We ran DFT-r2SCAN on Mg2Ta2Ir3 in R-3m and found that its atomic volume is 17.6 A^3/atom.